Q: What does hybrid DFT (HSE06) give for C on O's site next to Mg on Hf's site in monoclinic HfO2 (P21/c) (remark: the host may rearrange around C_O–Mg_Hf(+4); C_O–Mg_Hf(+4) may not be converged; the host may rearrange around C_O(+6); C_O(+6) may not be converged; the host may rearrange around Mg_Hf(+2))?
A: The binding energy (positive if they attract) (Fermi level at the host's own trapped hole's level) is 1.18 eV.